DFT results

According to PBEsol on r2SCAN+rVV10 geometries, a short-circuited Mo(110)/Hf₀.₅Zr₀.₅O₂(001)/Mo(110) capacitor with a polar Pca2_1 film (8 cation layers, ordered cation arrangement, mismatch taken up by straining the bcc Mo, abrupt interfaces, no domain walls, P = 0 taken at cubic fluorite) (remark: not checked against measurements) has an out-of-plane electric field in the film (negative if it opposes the polarization) of -0.4 MV/cm. According to r2SCAN+rVV10, a wurtzite Al₀.₈₆B₀.₁₄N(0001) film sandwiched between N-terminated TiN(111) electrodes under short-circuit conditions (t = 8 cation layers, cation-ordered alloy (minority species in zigzag chains), TiN (B1) strained to lattice-match the film, monodomain state) (remark: not checked against measurements; an electrode reconstructed; an interface reacted) has an out-of-plane electric field in the film (negative if it opposes the polarization) of -0.2 MV/cm. According to PBEsol on r2SCAN+rVV10 geometries, a short-circuited metal-insulator-metal stack (metal: Mo(110), insulator: wurtzite Al₀.₆₇Sc₀.₃₃N(0001)) (8 cation planes thick, ordered alloy with zigzag chains of the rarer cation, bcc Mo strained to fit the film, single domain, with Si in place of all the outermost cations at its top interface, polarized toward the top interface) (remark: not checked against measurements) has an out-of-plane electric field in the film (negative if it opposes the polarization) of 5.2 MV/cm. At the PBEsol in Quantum ESPRESSO on r2SCAN+rVV10 geometries level, a short-circuited Pd(111)/HfO₂(001)/Pd(111) capacitor with a polar Pca2_1 film (8 cation monolayers, single-domain state, abrupt contacts to face-centred cubic Pd strained onto the film, P defined relative to centrosymmetric cubic fluorite) (remark: not checked against measurements; the electrode is strained by up to 5.3%; an electrode reconstructed) shows an out-of-plane electric field in the film (negative if it opposes the polarization) of 4.1 MV/cm. According to RPBE on r2SCAN+rVV10 geometries, a wurtzite Al₀.₆₇Sc₀.₃₃N(0001) film sandwiched between Ti-terminated TiN(111) electrodes under short-circuit conditions (8 ML (cation planes), minority cation in zigzag chains, rocksalt TiN strained in-plane to the film, sharp interfaces, single domain, interfacial metal layer of the top electrode replaced by Nb, P pointing toward the top interface) (remark: not checked against measurements; the electrode is strained by up to 5.6%) has an out-of-plane electric field in the film (negative if it opposes the polarization) of 5.2 MV/cm. According to TASK on r2SCAN+rVV10 geometries, the Pt(111)/Pca2_1-Hf₀.₅Zr₀.₅O₂(111)/Pt(111) junction in short circuit (6 cation planes thick, ordered alloy, fcc Pt strained to fit the film, abrupt single-domain model, polarization counted from cubic fluorite, with 1/2 O removed for each outermost cation at its top interface, polarized toward the top interface) (remark: not checked against measurements; an electrode reconstructed) has an out-of-plane electric field in the film (negative if it opposes the polarization) of -2.0 MV/cm. According to LDA on r2SCAN+rVV10 geometries, a short-circuited WSi₂(001)/HfO₂(001)/WSi₂(001) capacitor with a ferroelectric Pca2_1 film and Si-terminated electrodes (8 cation planes thick, tetragonal WSi2 strained to fit the film, abrupt single-domain model, polarization counted from cubic fluorite) (remark: not checked against measurements) has an out-of-plane electric field in the film (negative if it opposes the polarization) of 5.2 MV/cm. According to TASK on r2SCAN+rVV10 geometries, the Ti(0001)/w-Al₀.₈₆B₀.₁₄N(0001)/Ti(0001) junction in short circuit (8 cation planes across the film, ordered cation sublattice with zigzag chains of the minority species, film's in-plane lattice imposed on hcp Ti, no domain walls) (remark: not checked against measurements; an electrode reconstructed; an interface reacted) has an out-of-plane electric field in the film (negative if it opposes the polarization) of -0.2 MV/cm. According to TASK on r2SCAN+rVV10 geometries, the short-circuited TiN(111)/Pca2_1-Hf₀.₅Zr₀.₅O₂(001)/TiN(111) heterostructure with each electrode terminated by its Ti plane (8 cation planes thick, ordered alloy, rock-salt TiN strained to fit the film, abrupt single-domain model, polarization counted from cubic fluorite, with Sc in place of all the outermost cations and 1/2 O removed for each outermost cation at its top interface, polarized toward the top interface) (remark: not checked against measurements; the film became distorted at an interface) has an out-of-plane electric field in the film (negative if it opposes the polarization) of -3.5 MV/cm. At the LDA on r2SCAN+rVV10 geometries level, a short-circuited metal-insulator-metal stack (metal: W(110), insulator: wurtzite Al₀.₇₅Y₀.₂₅N(0001)) (film of 8 cation monolayers, minority cations ordered in zigzag chains, bcc W strained in-plane to the film, single-domain) (remark: not checked against measurements; the electrode is strained by up to 5.4%; an interface reacted) shows an out-of-plane electric field in the film (negative if it opposes the polarization) of 4.2 MV/cm. At the TASK on r2SCAN+rVV10 geometries level, a shorted capacitor of polar (Pca21) Hf0.5Zr0.5O2 (001) on Ti-ended TiN(111) and under Al(111) (8 cation planes thick, ordered alloy, rock-salt TiN and fcc Al strained to fit the film, abrupt single-domain model, polarization counted from cubic fluorite, polarized toward the top interface) (remark: not checked against measurements; the top electrode is strained by up to 6.9%; an electrode reconstructed) shows an out-of-plane electric field in the film (negative if it opposes the polarization) of 4.5 MV/cm. According to PBEsol on r2SCAN+rVV10 geometries, the short-circuited HfN(111)/Pca2_1-ZrO₂(001)/HfN(111) heterostructure with each electrode terminated by its N plane (tFE = 8 cation layers, B1-HfN strained to the FE lattice, abrupt monodomain model, P vs. cubic fluorite) (remark: not checked against measurements; an electrode reconstructed) has an out-of-plane electric field in the film (negative if it opposes the polarization) of 0.9 MV/cm. According to LDA on r2SCAN+rVV10 geometries, a shorted capacitor of wurtzite AlN (0001) between Ti-ended TiN(111) electrodes (8 cation planes thick, rock-salt TiN strained to fit the film, abrupt single-domain model, with 1/3 N added for each outermost cation at its top interface, polarized toward the top interface) (remark: not checked against measurements) has an out-of-plane electric field in the film (negative if it opposes the polarization) of 4.5 MV/cm. According to RPBE on r2SCAN+rVV10 geometries, a short-circuited Mo(110)/ZrO₂(001)/Mo(110) capacitor with a polar Pca2_1 film (8 cation planes thick, bcc Mo strained to fit the film, abrupt single-domain model, polarization counted from cubic fluorite, with 1 O removed for each outermost cation at its top interface, polarized toward the top interface) (remark: not checked against measurements) has an out-of-plane electric field in the film (negative if it opposes the polarization) of -4.3 MV/cm. According to TASK on r2SCAN+rVV10 geometries, a shorted capacitor of tetragonal (P4mm) PbTiO3 (001) on SrO-ended SrRuO3(001) and under Ag(001) (17 cation planes thick, ending in TiO2, cubic perovskite SrRuO3 and fcc Ag strained to fit the film, abrupt single-domain model, polarized away from the top interface) (remark: not checked against measurements; the top electrode is strained by up to 5.0%; sensitive to the k-mesh; carriers spilled into the film in r2SCAN+rVV10, so barriers and fields reflect a pinned band edge, not the interface) has an out-of-plane electric field in the film (negative if it opposes the polarization) of -4.4 MV/cm. At the PBEsol on r2SCAN+rVV10 geometries level, a shorted ferroelectric capacitor of (001)-oriented Hf₀.₅Zr₀.₅O₂ (space group Pca2_1) with SrO-terminated SrVO₃(001) electrodes (8 cation planes thick, ordered alloy, cubic perovskite SrVO3 strained to fit the film, abrupt single-domain model, polarization counted from cubic fluorite) (remark: not checked against measurements; the electrode is strained by up to 6.8%; sensitive to spin) shows an out-of-plane electric field in the film (negative if it opposes the polarization) of 4.2 MV/cm.